Y$_2$OTe$_2$(11$\bar{2}$0) (P$\bar{6}$m2, no. 187) (8.0 Å thin film) was studied in r2SCAN (remark: doubtful: it includes the strain energy of another functional's geometry), where its surface energy equals 0.26 J/m².

Within SevenNet-l3i5 (machine-learned potential), the (11-20) surface of Sn2SeTe (R-3m) (10.8 Å film) is found to have a surface energy of 0.31 J/m².

Within PBE, the (11-20) surface of AlBAs2 (R3m) (16.7 Å film) is found to have a surface energy of 0.44 J/m².

MoCoSi(110) (F$\bar{4}$3m, no. 216) (5.9 Å thin film) was studied in PBE, where its surface energy equals 2.00 J/m².

K$_2$CdSiSe$_4$(100) (I$\bar{4}$, no. 82) (7.5 Å thin film) was studied in PBE, where its surface energy equals 0.18 J/m².

Within PBEsol, In$_5$P$_3$Sb$_2$(100) (I$\bar{4}$m2, no. 119) (6.5 Å thin film) is found to have a surface energy of 0.58 J/m².

The (100) surface of SnGeO4 (Cmmm) (12.9 Å film) was studied in RPBE (remark: doubtful: it includes the strain energy of another functional's geometry), where its surface energy equals 0.78 J/m².

Within PET-OMat-S (machine-learned potential), the (110) surface of zinc-blende FeN (F-43m) (9.0 Å film) is found to have a surface energy of 1.36 J/m².

Within PBE, LiNiSSe(11$\bar{2}$0) (P3m1, no. 156) (5.2 Å thin film) (remark: doubtful: it includes the strain energy of another functional's geometry) is found to have a surface energy of 0.58 J/m².

Within LDA, NaCl-type tin selenide(001) (15.1 Å thin film) (remark: doubtful: it includes the strain energy of another functional's geometry) is found to have a surface energy of 0.31 J/m².

rock-salt yttrium nitride(001) (7.4 Å thin film) was studied in SevenNet-l3i5 (machine-learned potential), where its surface energy equals 0.95 J/m².

Within LDA, Cu3Au-type Pt$_3$Zn(111) (8.9 Å thin film) is found to have a surface energy of 1.88 J/m².

niobium nitride(110) (I4$_1$md, no. 109) (6.1 Å thin film) was studied in PBEsol, where its surface energy equals 3.10 J/m².

Within PBEsol, titanium nitride(001) (8.4 Å thin film) is found to have a surface energy of 1.56 J/m².

cubic silicon diphosphide(001) (8.5 Å thin film) was studied in MS2 (remark: doubtful: it includes the strain energy of another functional's geometry), where its surface energy equals 0.67 J/m².

Within r2SCAN, CoAu(110) (P4/mmm, no. 123) (3.9 Å thin film) (remark: doubtful: it includes the strain energy of another functional's geometry) is found to have a surface energy of 1.35 J/m².

The (010) surface of Y2Sc3AlN6 (C2/m) (14.6 Å film) was studied in PBE, where its surface energy equals 2.16 J/m².

The (11-20) surface of Bi4Te2Se (R-3m) (6.6 Å film) was studied in PBE (remark: doubtful: it includes the strain energy of another functional's geometry), where its surface energy equals 0.42 J/m².

Within r²SCAN+D4, SrAl$_4$(100) (I4/mmm, no. 139) (13.2 Å thin film) (remark: doubtful: it includes the strain energy of another functional's geometry) is found to have a surface energy of 0.92 J/m².

The (110) surface of CoMn (Pm-3m) (9.9 Å film) was studied in MACE-MPA-0 (machine-learned potential), where its surface energy equals 2.10 J/m².

The (010) surface of SrTaNO2 (Pmc21) (17.2 Å film) was studied in PBE (remark: doubtful: it includes the strain energy of another functional's geometry), where its surface energy equals 1.77 J/m².

Within r2SCAN, hexagonal chromium disilicide(0001) (6.4 Å thin film) (remark: doubtful: it includes the strain energy of another functional's geometry) is found to have a surface energy of 2.02 J/m².

Within r²SCAN+D3(BJ), InGa$_3$N$_4$(010) (Cm, no. 8) (6.5 Å thin film) (remark: doubtful: it includes the strain energy of another functional's geometry) is found to have a surface energy of 1.99 J/m².

The (111) surface of Ni (Fm-3m) (10.0 Å film) was studied in PBE (remark: doubtful: it includes the strain energy of another functional's geometry), where its surface energy equals 1.89 J/m². In the lab, Ni (Fm-3m) shows a mean surface energy of 2.28 J/m².

Within SevenNet-l3i5 (machine-learned potential), t-hafnium oxide(100) (14.1 Å thin film) is found to have a surface energy of 0.94 J/m².

Within SevenNet-l3i5 (machine-learned potential), zirconium titanate(100) (C2/m, no. 12) (5.1 Å thin film) is found to have a surface energy of 1.01 J/m².

RuFe$_2$Ni(110) (P4/mmm, no. 123) (6.3 Å thin film) was studied in LDA (VWN) (remark: doubtful: it includes the strain energy of another functional's geometry), where its surface energy equals 2.68 J/m².

Within MACE-MPA-0 (machine-learned potential), the (11-20) surface of In2AsSb (R-3m) (8.3 Å film) is found to have a surface energy of 0.31 J/m².

Mn$_3$Ge(0001) (P6$_3$/mmc, no. 194) (6.2 Å thin film) was studied in PBEsol (remark: doubtful), where its surface energy equals 1.92 J/m².

Within PBE, the (100) surface of Sr2TiSnO6 (P4/mbm) (8.5 Å film) is found to have a surface energy of 0.95 J/m².

ZnHgSeTe(11$\bar{2}$0) (R3m, no. 160) (4.4 Å thin film) was studied in PBE, where its surface energy equals 0.06 J/m².

SiGeO$_4$(110) (I4$_1$md, no. 109) (6.5 Å thin film) was studied in SevenNet-0 (machine-learned potential), where its surface energy equals 0.82 J/m².